DFT results

At the PBEsol level, the (110) surface of Hf2Nb3TiC6 (space group C2/m) (9.0 Å film) shows a computed band gap of 0.00 eV.
According to PBEsol, hexagonal MnFe (space group P6̄m2, #187) has an electronic DOS in a window of about ±0.2 eV centered on the Fermi energy of 1.143 states/eV per atom and an average Fermi velocity of 3.508 10⁵ m/s.
At the PET-MAD-S 1.6 (machine-learned potential) level, the (110) orthorhombic K₂LiInAs₂ surface (space group Cmce, #64) (film 14.8 angstroms in thickness) shows a surface energy per unit area of 0.54 J/m2.
At the PET-MAD-S 1.6 (machine-learned potential) level, the point defect In_Ga (site 1 of 2) in orthorhombic Ga₂AlAs₃ (space group C222₁, #20) (1-in-8 replacement) shows a substitution energy of 0.27 eV.
According to TPSSh, monoclinic Sr₃Ca₃Ga₄P₈ (space group C2, #5) (remark: doubtful: it includes the strain energy of another functional's geometry) has an excess enthalpy over a mechanical mixture of C2/c Sr₃Ga₂P₄ and C2/c Ca₃Ga₂P₄ of 6.8 meV atom⁻¹.
According to r2SCAN+D3(BJ)-ATM, the point defect Cdᵢ⁰ in monoclinic Cs₂CaCd₂Te₄ (space group C2/m, #12) (36-atom supercell, referenced to the pure elements) (remark: doubtful: it includes the strain energy of another functional's geometry) has a defect formation energy of 1.41 eV.
At the HSE06 level, the point defect F_B in AlB2-type MgB₂ (space group P6/mmm, #191) (1-in-48 replacement) shows an electronic DOS in a window of about ±0.4 eV centered on the Fermi energy of 0.139 states/eV per atom.
At the r2SCAN+rVV10 level, the (100) tetragonal Mn₂ZrGe₂ surface (space group I4/mmm, #139) (film 5.6 angstroms in thickness) (remark: doubtful: it includes the strain energy of another functional's geometry) shows a surface energy per unit area of 1.95 J/m2.